Computed values

spinel trinickel tetraselenide; r2SCAN; magnetic moment 0.06 Bohr magnetons per atom
K5SiN3 [P-62m]; r2SCAN; magnetic moment 0.00 Bohr magnetons per atom
tetragonal MnRhAl2 [P4/mmm]; r2SCAN; magnetic moment 0.65 Bohr magnetons per atom
rhombohedral NiGe6 [R-3m]; r2SCAN; magnetic moment 0.00 Bohr magnetons per atom
NbVSe4 [P-6m2]; r²SCAN+rVV10; magnetic moment 0.31 Bohr magnetons per atom
rhombohedral HfRu2Te6 [R-3m]; r²SCAN+rVV10; magnetic moment 0.00 Bohr magnetons per atom
hexagonal ScCrC2 [P63/mmc]; r2SCAN; magnetic moment 0.00 Bohr magnetons per atom
orthorhombic Sr4NiO5 [Immm]; r²SCAN+U; magnetic moment 0.00 Bohr magnetons per atom